First-principles data

According to DFT (r2SCAN), a (010)-oriented orthorhombic TaNbMnB₄ surface [Imm2, no. 44] (6.4 Å film) (remark: doubtful) has a work function of 4.69 eV. At the DFT-PBEsol level, V_La (q = 0) in tetragonal LaPtInGa₂ [P4/nmm, no. 129] (30-atom cell) shows an electronic density of states near the Fermi level (within about 0.4 eV) of 0.495 states/eV per atom. At the DFT (r2SCAN) level, Al_Ga in trigonal YScCu₂Ga₂ [P3̄m1, no. 164] (1 in 12) shows a unit-cell parameter a of 4.262 Å, a unit-cell edge length c of 6.800 Å, an average distance from the impurity site to the 3 nearest atoms of 2.451 Å and a volumetric strain based on volume per atom of 0.251 %. According to r²SCAN-L, La_Ti (q = 0) (site 2 of 3) in triclinic LiLa₄Ti₃O₁₂ [P1̄, no. 2] (40-atom cell) (remark: doubtful) has a M_tot per cell of 0.233 μB. According to PET-MAD-S 1.6 (machine-learned potential), V_Te (q = 0) (site 1 of 2) in rhombohedral Y₈ZnTe₄Se₃ [R3̄m, no. 166] (32-atom cell, from the pure elements) has a formation energy of 4.10 eV. According to HISS, the (100) surface of HfAsP [P4/nmm] (3.6 Å film) has an electron affinity (EA) of 4.54 eV. According to MACE-MPA-0 (machine-learned potential), monoclinic Ta₂NiSi₂ [C2/m, no. 12] has a G_VRH of 112.9 GPa, an E_VRH of 292.2 GPa, a VRH Poisson's ratio of 0.294, a longitudinal wave velocity of the polycrystalline aggregate of 5.850 km s⁻¹, an aggregate shear-wave velocity V_S of 3.159 km s⁻¹ and a Debye temperature Θ_D from the average sound velocity of 435.6 K. According to hybrid DFT (HSE06), a (100)-oriented tetragonal BaMgGa₃ surface [I4̄m2, no. 119] (9.0 Å film) (remark: doubtful: it includes the strain energy of another functional's geometry) has an E_surf of 0.78 J/m^2.